Calculated properties

| Crystal | Symmetry | Case | Method | Remark | Result |
|---|---|---|---|---|---|
| orthorhombic Sn₂CO₆ | No. 21 | - | PBE | doubtful | reciprocal of the direction-averaged inverse hole effective mass 5.295 m_0 |
| orthorhombic SnSi₃O₈ | No. 65 | on the lattice of GeSi3O8 | PBEsol | - | reciprocal of the direction-averaged inverse hole effective mass 1.260 m_0 |
| cubic BaZrO3 | Pm-3m | +0.75% shear strain between [001] and [110] | optB88-vdW | doubtful | reciprocal of the direction-averaged inverse hole effective mass 1.225 m_0 |
| rhombohedral Pb₂ZrTiO₆ | No. 160 | -0.5% biaxial strain in the (0001) plane | mBJ | - | reciprocal of the direction-averaged inverse hole effective mass 0.744 m_0 |
| trigonal CaMg₂PBi | No. 156 | - | r²SCAN | - | reciprocal of the direction-averaged inverse hole effective mass 0.246 m_0 |
| Ruddlesden-Popper Sr₂ZrO₄ | No. 139 | +2.4% biaxial strain in the (001) plane, other dimensions held | r²SCAN | - | reciprocal of the direction-averaged inverse hole effective mass 1.560 m_0; strain-induced change in total energy 15.32 meV/atom; average in-plane normal stress (+ tensile, − compressive) 6.466 GPa |
| Hf2PtS5Se | - | sheet | WC | - | reciprocal of the direction-averaged inverse hole effective mass 0.283 m_0 |
| Y2Sc2AlN5 | Cm | - | LAK | - | reciprocal of the direction-averaged inverse hole effective mass 0.615 m_0 |
| monoclinic Hg₄Te₂SeS | No. 8 | on the lattice of In4Te2SeS | vdW-DF | doubtful | reciprocal of the direction-averaged inverse hole effective mass 0.533 m_0 |
| hexagonal LiCaP | No. 189 | - | PBEsol | - | reciprocal of the direction-averaged inverse hole effective mass 0.314 m_0; Voigt–Reuss–Hill shear modulus 43.44 GPa; E_VRH 102.4 GPa; elastic modulus C11 97.06 GPa; elastic modulus C12 23.59 GPa |
| tetragonal MgGeO₃ | No. 99 | at 0.5 GPa | r²SCAN | doubtful | reciprocal of the direction-averaged inverse hole effective mass 1.167 m_0 |
| trigonal PbCaSb₄O₁₂ | No. 162 | - | PBEsol | doubtful | reciprocal of the direction-averaged inverse hole effective mass 2.815 m_0 |
| trigonal Al₄TeSeS₂ | No. 156 | - | rVV10 | - | reciprocal of the direction-averaged inverse hole effective mass 0.313 m_0 |
| MgZnSSe | P3m1 | -1.5% biaxial strain in the (0001) plane | PBE | - | reciprocal of the direction-averaged inverse hole effective mass 0.525 m_0; strain-induced change in total energy 3.583 meV/atom; average in-plane normal stress (+ tensile, − compressive) -1.584 GPa |
| InSbSe3 | R3m | +1.5% biaxial strain in the (0001) plane, other dimensions held | PBEsol+D3 | - | reciprocal of the direction-averaged inverse hole effective mass 0.303 m_0; strain-induced change in total energy 4.585 meV/atom; average in-plane normal stress (+ tensile, − compressive) 1.859 GPa |
| rhombohedral YAlO₃ | No. 160 | on the lattice of ScAlO3 | TPSS | - | reciprocal of the direction-averaged inverse hole effective mass 0.830 m_0 |